First-principles data

| Crystal | Space group | Method | DOS within ~0.2 eV of E<sub>F</sub> [states/eV per atom] |
|---|---|---|---|
| As2 Ca1 Cu2 La1 | P-3m1, #164 | DFT-r2SCAN | 0.313 |